Calculations on Sc6RhTe2 in P-62m with r2SCAN+rVV10, for its lowest face yield a surface energy of 0.96 J/m² and a work function of 3.27 eV.

Calculations on Cu2CdSiSe3S in Cm with r2SCAN+rVV10 yield a magnetic moment of 0.0 μB per atom.